First-principles data

## sulfur on the Ni sublattice at the Σ3 (112)[1-10] symmetric tilt grain boundary in NiAl with the CsCl structure, 1.24 solute atoms per nm²
PBEsol results
remark: not checked against measurements
segregation energy at the most favorable site relative to the corresponding bulk NiAl site, negative if segregating: -0.70 eV